Crystal & Space group & System & Functional & Remark & Result \\
\hline
corundum-type Mg4Ta2O9 & - & - & HSEsol & - & theoretical lowest direct bandgap 5.835 eV \\
AgAlSiTe2Se2 & P1, No. 1 & - & rSCAN & doubtful: it includes the strain energy of another functional's geometry & formation enthalpy -0.4 eV atom⁻¹ \\
Hf5Cr2N3 & R-3m & - & PET-OMat-S (machine-learned potential) & - & lowest optical phonon frequency at Γ (imaginary shown as negative) 36.01 cm^-1 \\
TiSn2S3Se3 & R3, No. 146 & [11-20] axis strained by +2%, remaining dimensions unchanged & r2SCAN+D3(BJ) & - & theoretical lowest direct bandgap 0.739 eV \\